First-principles data

We ran HSE06@PBE on ordered Ge$_{0.5}$Si$_{0.5}$O$_{2}$ [P2$_{1}$/c, #14] (uniaxially strained by -1% along [100]) and found that its calculated band gap is 4.8 eV.
When ordered Ge$_{0.625}$Si$_{0.375}$ [Cm, #8] is calculated with DFT (LDA), the calculated band gap is 0.0 eV.
We ran DFT (LDA) on PbMoSe$_{4}$ [P3m1, #156] and found that its calculated band gap is 0.0 eV.
When D019 Mg$_{3}$Al is calculated with MS2, the calculated band gap is 0.0 eV.
We ran AM05 on HfZrTiN$_{3}$ [Imm2, #44] (uniaxially strained by -0.75% along [100]) and found that its calculated band gap is 0.0 eV.
When ordered Ge$_{0.75}$Si$_{0.25}$ [P$\bar{6}$m2, #187] (uniaxial ε_[0001] = +3%, ε$_{⊥}$ = 0) is calculated with DFT-PBEsol, the calculated band gap is 0.0 eV.
When monoclinic Nb$_{6}$C$_{5}$ ((010) biaxial strain, ε$_{∥}$ = +4.5%, ε$_{⊥}$ = 0) is calculated with optB88-vdW, the calculated band gap is 0.0 eV. As measured, unstrained Nb6C5 (phase not stated) has a band gap of 0 eV (a metal, no gap).
When TaVN$_{2}$ [P3m1, #156] (uniaxially strained by -1% along [0001]) is calculated with WC, the calculated band gap is 0.0 eV.
We ran HSE06@PBE on AlB$_{2}$P$_{2}$As [Imm2, #44] and found that its calculated band gap is 1.0 eV.
When zinc-blende Si$_{0.5}$Ge$_{0.5}$ [F$\bar{4}$3m, #216] (biaxially strained by -1.5% in the (001) plane) is calculated with WC, the calculated band gap is 0.3 eV. Measurements on Si0.5Ge0.5 (alloy, amorphous) find an optical gap of 1.45 eV (film, hydrogenated a-Si,Ge:H, about 50 at.% Ge, glow discharge, Tauc plot).
When Zn$_{3}$S$_{2}$Se [P3m1, #156] (biaxially strained by -4.5% in the (0001) plane) is calculated with DFT-HSE06, the calculated band gap is 2.6 eV.
When LuI$_{2}$ [Fm$\bar{3}$m, #225] is calculated with DFT-PBEsol, the calculated band gap is 0.0 eV.